Calculated properties

| compound | space group | system | lab value | theory | remark | surface energy per unit area [J m-2] |
|---|---|---|---|---|---|---|
| Ag3Al | Pmmn | (100) surface, 9.2 Å film | - | EAM (force field) | - | 0.94 |
| anatase TiO2 | I41/amd | (110) surface, 6.7 Å film | TiO2 (anatase, I41/amd): mean surface energy = 0.74 J/m² (anhydrous surface) | MACE-MPA-0 (machine-learned potential) | - | 1.17 |
| CaMgGe2Si2 | R3m | (11-20) surface, 7.7 Å film | - | PBE | doubtful: it includes the strain energy of another functional's geometry | 0.80 |
| β-Si3N4 (0001) | - | slab thickness = 7.3 Å | Si3N4 (phase not stated): mean surface energy = 1.8 J/m² (powder, clean, not oxidised) | rev-vdW-DF2 | doubtful: it includes the strain energy of another functional's geometry | 3.00 |
| RhO2 (110) | P42/mnm, no. 136 | slab thickness = 12.7 Å | - | MACE-MPA-0 (machine-learned potential) | - | 0.83 |
| ordered Hg0.5Mg0.5Se0.5Te0.5 (11-20) | R3m, no. 160 | slab thickness = 11.2 Å | - | r²SCAN+D4 | doubtful: it includes the strain energy of another functional's geometry | 0.34 |
| Ag (001) | Fm-3m, no. 225 | slab thickness = 8.1 Å | Ag (Fm-3m): mean surface energy = 1.12 J/m² (at the melting point) | EAM (force field) | - | 0.70 |
| fluorite-type CoSi2 (110) | - | slab thickness = 5.6 Å | - | PBEsol | - | 1.96 |
| L12 LaPd3 (111) | Pm-3m, no. 221 | slab thickness = 9.6 Å | - | PBEsol | - | 1.32 |
| Mg5SSe3Te | Imm2 | (100) surface, 4.3 Å film | - | PBE | - | 0.35 |
| orthorhombic TiNiSi (010) | Pnma, no. 62 | slab thickness = 5.4 Å | - | PBE | doubtful: it includes the strain energy of another functional's geometry | 2.64 |
| Ti2SiGe | P-6m2 | (010) surface, 7.0 Å film | - | PET-OMat-S (machine-learned potential) | - | 1.37 |